the gas-phase dissociative ionization e⁻ + Hf(vinyl)(NMe2)3 → Hf(vinyl)(NMe2)2 + NMe2⁺ (rearranged) + 2 e⁻ was studied in PBE0-D3(BJ)//ωB97X-D3(BJ) (remark: not checked against measurements), where its thermochemical threshold energy at 0 K equals 9.90 eV.
An O atom (in O3Ru; bonded to Ru) of the adsorbed product of the step RuO4 → RuO3* + O* on pristine iridium (111) substrate (adsorbed at a surface density of 0.98 × 10¹⁴ per cm²) was studied in PBEsol ΔSCF on r2SCAN+rVV10 geometries (remark: not checked against measurements; the product may have lower forms), where its core-level O 1s binding-energy shift (relative to O bonded to Ru in gaseous RuO4, after adding the adsorbate-free surface's work function) equals -4.21 eV.
The reaction Si-O + H2 → Si-H + H-O of one molecule with one Si-O bond in a-MgSiO3 (at one typical 1.68 Å bond of the attacked SiO4 unit, leaving O shared by 2 Si and 1 Mg, its other bonds at 90° and 154° to this one) was studied in PBE0-D3(BJ) on r2SCAN+rVV10 geometries (remark: barely checked against measurements; a learned potential made the glass; probably about 0.2 eV too low, to judge by coupled cluster on molecules; the search is unsure in glasses with a metal), where its transition-state energy (relative to the free gas and the empty glass) equals 2.43 eV and its activation barrier (from the molecule's lowest state beside the bond) equals 2.55 eV.
Within ωB97X-D3(BJ), the gas-phase abstraction Pt(CH3)2(cod) + Br → Pt(cyclo[CH2CH2CHCHCH2CHCHCH])(CH3)2 + HBr (cod: 1,5-cyclooctadiene) is found to have a reaction entropy at 298 K and 1 bar of 39.5 J/(mol K) and a zero-point contribution to the reaction enthalpy of -21.1 kJ/mol.
F on O's site next to Ti on Hf's site in HfZrO4 (space group Pc) (an ordered alloy, in its lowest form at each charge) was studied in HSE06 hybrid DFT (remark: not checked against measurements), where its relaxation volume (charge +1, Fermi level at the valence band top) equals -3.5 Å³, its relaxation volume (charge +1, Fermi level at the conduction band bottom) equals -1.8 Å³, its slope of the formation energy with tensile biaxial strain in the (001) plane (charge +1, Fermi level at the valence band top) equals 60 meV/% and its slope of the formation energy with tensile strain under uniaxial stress along [100] (charge +1, Fermi level at the valence band top) equals -20 meV/%.
Interstitial Cl diffusion in tungsten semicarbide (W2C) (space group No. 162) (transport along [001], the axis of lowest mobility) was studied in RPBE + harmonic transition-state theory on rescaled r2SCAN geometries and vibrations (remark: not checked against measurements; the barrier for three-dimensional diffusion is at rougher settings; most of the impurity would be trapped at vacancies, so a measured diffusivity would be lower; reaching this path from the most stable site may cost more), where its log10 of the diffusivity in m²/s (100 °C) equals -33.8, its log10 of the diffusivity in m²/s (400 °C) equals -21.1, its log10 of the diffusivity in m²/s (800 °C) equals -15.3, its activation energy of diffusion (Arrhenius slope at 400 °C) equals 2.09 eV and its log10 of the diffusion prefactor D0 in m²/s (400 °C) equals -5.4.
The F-Ti pair (F_{O}–Ti_{Hf}) in hafnon (hafnium orthosilicate) (ground-state structure at each charge state q) was studied in DD-r2SCAN (remark: not checked against measurements), where its transition level above valence band (+1/0) equals 3.79 eV, its pressure coefficient of the transition level's height above the valence band (+1/0) equals 31 meV/GPa and its pressure coefficient of the transition level's depth below the conduction band (+1/0) equals -6 meV/GPa.
Within harmonic transition-state theory on r2SCAN+rVV10//rev-vdW-DF2, the reaction Rh(hfac)(CO)2* → Rh(CO)2* + hfac* on Rh(111) precovered with 15.9 Zn per nm² (1.57 nm² cell, hfac: hexafluoroacetylacetonate) (remark: the same calculation in rev-vdW-DF2 missed its lab check on clean surfaces' barriers; the slab's lower magnetic state isn't used; may be too fast, as any rise to the separated fragments isn't counted) is found to have a log10 of the forward rate constant in s⁻¹ (200 °C) of 9.8, a log10 of the forward rate constant in s⁻¹ (300 °C) of 10.5, a log10 of the forward rate constant in s⁻¹ (400 °C) of 11.0 and a log10 of the reaction probability per collision from the gas (300 °C) of 0.0.
the reaction SiH2Cl2* → SiH2Cl* + Cl* on Si-terminated TaSi2(10-12) precovered with 9.2 Cl per nm² (1.53 nm² cell) was studied in rev-vdW-DF2 (remark: this method missed its lab check on clean surfaces' barriers; the surface itself rearranges; the layer rearranges into a higher form than its reference, and a lower one may exist; an adsorbed state may be short-lived; the layer has a lower arrangement that the search missed; counts from the reactant's rearranged layer; the top may be too high, as its layer is in a higher form than the reactant's; may include a further rebuilding of the surface; the layer is metastable; only an estimate, as no saddle converged), where its reverse activation barrier from the separately adsorbed products equals 1.65 eV.
An O atom (bonded to 2 Ga and 1 Zn; 2.94 Å from the defect) at interstitial H (charge -1; as a hydroxyl; nearest metals Ga at 2.3 Å, Zn at 2.5 Å, In at 2.6 Å, Ga at 3.1 Å and In at 3.1 Å) in amorphous indium gallium zinc oxide with an atomic ratio of In:Ga:Zn = 2:3:1 was studied in HSE06 on r2SCAN geometries (remark: such values missed their lab check; a learned potential made the glass; metals trap two of the electrons, and in HSE06 such forms are almost never as stable as charge +1; includes a lasting rearrangement of the glass), where its quadrupole coupling C_Q of ¹⁷O equals -5.58 MHz.
The Si-W pair (Si_{Hf}–W_{Hf}) in m-hafnium dioxide (ground-state structure at each charge state q) was studied in DD-r2SCAN (remark: not checked against measurements), where its lowest principal value of the elastic dipole (positive if it expands the crystal) (charge +2, Fermi level at the valence band top) equals -23.0 eV, its middle principal value of the elastic dipole (positive if it expands the crystal) (charge +2, Fermi level at the valence band top) equals -9.1 eV and its highest principal value of the elastic dipole (positive if it expands the crystal) (charge +2, Fermi level at the valence band top) equals -1.5 eV.
Within r2SCAN+rVV10, the band of the symmetric C-H stretch of CH2 bonded to C and Zn (one mode per cell) at the reacting site after the step O-H* + ZnEt2 → O-ZnEt* + C2H6 on a-InGaZnO4 surface at a coverage of 6.9 OH/nm² (simulation cell of 1.2 nm²) (remark: one small patch, and a learned potential made the glass; the product may have lower forms) is found to have a mean length of the stretching bonds of 1.095 Å.